Calculated properties

At the rev-vdW-DF2 level, CH2NCH on the (111) surface of copper shows a shortest adsorbate-to-substrate C–Cu bond distance of 1.99 Å, a shortest adsorbate-to-substrate N–Cu bond distance of 1.98 Å, a max. C-H bond length (adsorbate) of 1.10 Å and a max. C-N bond length (adsorbate) of 1.40 Å.